Calculated properties

Bi4 O12 Ti3 in Pc; r²SCAN; elastic stiffness constant C46: 3.8 GPa